First-principles data

cubic MgHfRhGa (F-43m, no. 216) by r2SCAN → elastic stiffness constant C11 156 GPa, elastic stiffness constant C12 117 GPa, elastic stiffness constant C44 66.9 GPa
KI2 (C2/m) by r2SCAN+rVV10 → elastic stiffness constant C44 9.8 GPa, elastic stiffness constant C55 3.7 GPa, elastic stiffness constant C66 1.9 GPa, elastic stiffness constant C15 -3.5 GPa, elastic stiffness constant C25 1.1 GPa, elastic stiffness constant C35 2.0 GPa